Computed values

[rev-vdW-DF2] Co on Se's site in free-standing monolayer 2H-WSe2 (remark: such values missed their lab check): trap level Et − Ev (+/0) = -0.12 eV, trap depth Ec − Et (+/0) = 1.72 eV, position of the +1/0 defect transition level relative to E_vac = -5.44 eV, trap level Et − Ev (0/-) = 1.49 eV, trap depth Ec − Et (0/-) = 0.11 eV, position of the 0/-1 defect transition level relative to E_vac = -3.82 eV
[r²SCAN with HSE06 band edges + a polaron self-interaction correction] anatase TiO2 (I41/amd), Ge on Ti's site (remark: the carriers may be the host's own; a charge may not be stable; the host's gap is unsure; the carriers probably lie mostly on the host's atoms): trap level Et − Ev (2+/+) = 0.50 eV, trap depth Ec − Et (2+/+) = 3.14 eV
[DD-RSH-CAM] YAG (yttrium aluminium garnet) (Ia-3d), Ru(Al) defect, at the 16a Wyckoff position with 6 O nearest neighbours, average distance 1.92 Å (remark: less sure for a partly filled d or f shell; the carriers may be the host's own; a charge may not be stable; the host's gap may be too wide): trap level Et − Ev (3+/2+) = 1.35 eV, trap depth Ec − Et (3+/2+) = 6.73 eV
[dielectric-dependent range-separated hybrid r²SCAN] O_B–V_N complex in free-standing monolayer h-BN (remark: the same atoms are lower as another defect; such values missed their lab check): trap level Et − Ev (+/0) = 1.26 eV, position of the +1/0 defect transition level relative to E_vac = -6.59 eV, trap level Et − Ev (0/-) = 6.24 eV, position of the 0/-1 defect transition level relative to E_vac = -1.61 eV
[HISS] α-quartz silicon(IV) oxide (P3_221), Y(Si) defect, net magnetization 2 μB (q = +1), 1 μB (q = 0) (remark: it has rearranged away from the named sites; the same atoms are lower as another defect; this method missed its lab check): trap level Et − Ev (+/0) = 1.73 eV, trap depth Ec − Et (+/0) = 7.25 eV
[HISS] baddeleyite (zirconium(IV) oxide), V(O) defect, 3-fold Zr-coordinated O site, mean distance 2.09 Å, total magnetic moment 1 μB for q = +1 and 0 μB for q = 0, metastable configuration for q = 0 (remark: this method missed its lab check): trap level Et − Ev (+/0) = 4.79 eV, trap depth Ec − Et (+/0) = 1.35 eV
[r²SCAN with HSE06 band edges + a hydrogenic model with r²SCAN's band mass] tetragonal ordered Ge0.25Si0.75 (P-4m2), Al(Si) defect, ordered alloy, 2g site coordinated by 2 Si and 2 Ge, mean distance 2.38 Å (remark: this method missed its lab check): trap level Et − Ev (0/-) = 0.03 eV, trap depth Ec − Et (0/-) = 0.90 eV
[DD-r²SCAN] rutile tin(IV) oxide (P4_2/mnm), Mn(Sn) defect, most stable geometry for each charge state (remark: not checked against measurements): trap level Et − Ev (+/0) = 0.88 eV, rate of change with pressure of ET − EV for the (+1/0) level = -9 meV/GPa, pressure dependence of the (+1/0) level depth below EC, d(EC − ET)/dP = 63 meV/GPa
[r²SCAN with HSE06 band edges] B-ditantalum pentoxide, Rh(Ta) defect (remark: less sure for a partly filled d or f shell; the host's gap is unsure): trap level Et − Ev (2-/3-) = 4.32 eV, trap depth Ec − Et (2-/3-) = 0.42 eV
[dielectric-dependent range-separated hybrid r²SCAN] V_S in free-standing monolayer 1T-HfS2 (remark: a shallow level, mostly set by the cell's size; depends on the cell's size; such values missed their lab check): trap level Et − Ev (2+/+) = 2.01 eV, trap depth Ec − Et (2+/+) = 1.04 eV, position of the +2/+1 defect transition level relative to E_vac = -5.48 eV, trap level Et − Ev (+/0) = 2.37 eV, trap depth Ec − Et (+/0) = 0.68 eV, position of the +1/0 defect transition level relative to E_vac = -5.12 eV
[r2SCAN meta-GGA] β-trisilicon tetranitride (P6_3/m), nearest-neighbor Si(N)–B(Si) pair, most stable geometry for each charge state (remark: not checked against measurements): trap level Et − Ev (2+/+) = 0.84 eV, rate of change with pressure of ET − EV for the (+2/+1) level = 10 meV/GPa, pressure dependence of the (+2/+1) level depth below EC, d(EC − ET)/dP = 4 meV/GPa
[dielectric-dependent range-separated hybrid r²SCAN] in-layer Co interstitial defect in free-standing ML 2H-MoTe2 (remark: such values missed their lab check): trap level Et − Ev (2+/+) = -0.17 eV, trap depth Ec − Et (2+/+) = 2.07 eV, position of the +2/+1 defect transition level relative to E_vac = -5.57 eV, trap level Et − Ev (+/0) = 0.49 eV, trap depth Ec − Et (+/0) = 1.42 eV, position of the +1/0 defect transition level relative to E_vac = -4.91 eV